DFT results

Crystal; Space group; Case; Method; Result
RhCs2F4Cl2 (100) surface; I4/mmm, No. 139; film 3.5 angstroms in thickness; HSE06; net spin moment 0.1 Bohr magnetons per atom
PdAuNiSn2; P3m1; -; MACE-MPA-0 (machine-learned potential); softest optical mode frequency at q = 0 (negative if unstable) 30.71 cm-1